We ran rev-vdW-DF2 on Hf(NH2)Cl4 adsorbed on Hf/N-terminated HfN(100) (remark: this method missed its lab check; the program warned about an electronic state) and found that its formation energy (against Hf(s), HCl(g), NH3(g) and H2(g)) is -11.25 eV.

We ran optB88-vdW//rev-vdW-DF2 on Co(CO)2 adsorbed on CoAl(110) exposing both Al and Co atoms (remark: the same calculation in rev-vdW-DF2 missed its lab check) and found that its formation energy (against Co(s), CH4(g), H2O(g) and H2(g)) is 2.16 eV.

We ran RPBE//rev-vdW-DF2 on Ni(cyclo[C(CHCH3)CHCHCHCH])(EtCp) adsorbed on Si-terminated NiSi2(111) (remark: the same calculation in rev-vdW-DF2 missed its lab check) and found that its formation energy (against Ni(s), CH4(g) and H2(g)) is 17.44 eV.

We ran r²SCAN+rVV10//rev-vdW-DF2 on the CHOH adsorbate on Cu(111) (remark: the same calculation in rev-vdW-DF2 missed its lab check) and found that its formation energy (against CH4(g), H2O(g) and H2(g)) is 2.55 eV.

We ran rev-vdW-DF2 on CH3CH(CH3)NC(CH2)NCH(CH3)CH3 adsorbed on Ni/Si-terminated NiSi(111) (remark: this method missed its lab check) and found that its formation energy (against CH4(g), NH3(g) and H2(g)) is 5.33 eV.

We ran HSE06 hybrid DFT on N occupying the oxygen site in amorphous 2:1:2 In-Ga-Zn oxide (O site, originally CN = 4 with r(O–Zn) = 1.93, 1.93 Å and r(O–In) = 2.16, 2.22 Å, EC − EF = 0, w.r.t. ½N2 and ½O2) (remark: a learned potential made the glass; not checked against measurements, and a related check on crystals missed; one site in one model) and found that its formation energy (charge +1) is 5.86 eV and its formation energy (charge -1) is 3.96 eV.

When atomic O adsorbed on Ru(0001) is calculated with rev-vdW-DF2 (remark: this method missed its lab check), the formation energy (against H2O(g) and H2(g)) is -0.63 eV.

When oxygen vacancy in amorphous indium–gallium oxide (In:Ga atomic ratio 1:1) (averaged across sites, EF at the CBM, relative to half the O2 energy) is calculated with DD-PBE0 (remark: a learned potential made the glass; not checked against measurements; some of its traps are shallow in r2SCAN, and may ionise in a larger cell), the formation energy (charge 0) is 3.63 eV.

We ran optB88-vdW//rev-vdW-DF2 on cyclic C(CHC)CHCHCHCH adsorbed on the Rh(111) surface (remark: the same calculation in rev-vdW-DF2 missed its lab check) and found that its formation energy (against CH4(g) and H2(g)) is 6.22 eV.

We ran rev-vdW-DF2 on cyclic CCCH(O)CHCHCH adsorbed on the Mo(110) surface (remark: this method missed its lab check) and found that its formation energy (against H2O(g), CH4(g) and H2(g)) is 4.88 eV.

We ran HISS on a molecule of O2 occupying an interstice in an amorphous oxide of In and Zn in the atomic ratio 1:1 (at a site beside a void where it rests at charge 0 as a triplet O2 molecule, with O bonded to Zn at 2.39 Å, and O bonded to Zn at 2.46 Å, Fermi level at the conduction band minimum, against O2 gas) (remark: a learned potential made the glass; not checked against measurements, and a related check on crystals missed; without dispersion; one site in one model; includes a lasting rearrangement of the glass) and found that its formation energy (charge -2) is -0.22 eV.

We ran r²SCAN+rVV10//rev-vdW-DF2 on CH2NCH adsorbed on N-terminated ε-TaN(10-11) (remark: the same calculation in rev-vdW-DF2 missed its lab check) and found that its formation energy (against CH4(g), NH3(g) and H2(g)) is 0.65 eV.